Simulation summary

We ran RPBE//rev-vdW-DF2 on CCHCHC adsorbed on Ru(0001) already carrying 2.0 CN adsorbates per square nanometre (in-plane cell area 1.02 nm²) (remark: the same calculation in rev-vdW-DF2 missed its lab check on clean surfaces) and found that its formation energy (against CH4(g) and H2(g)) is 4.94 eV and its change in adsorption energy from the clean surface (positive if weaker) is 0.14 eV.